DFT results

SiO2 on the polar planes of SiC (4H polytype, model 4), mean line of the regular C atoms inside the 4H-SiC in a stack by PBEsol on HSE06 geometries (remark: one small model of the interface) -> atom-to-atom standard deviation σ of the C 1s chemical shift (initial state) 0.08 eV